DFT results

| crystal | system | method | remark | oxygen-17 quadrupolar coupling C_Q [MHz] |
|---|---|---|---|---|
| amorphous InGaZnO4 of low density (5.24 g/cm³) | O atom (bonded to 1 Ga and 3 Zn at 1.95 to 2.12 Å), defect-free, quenched sample 8 | HSE06 on r²SCAN geometries | such values missed their lab check; a learned potential made the glass | -2.78 |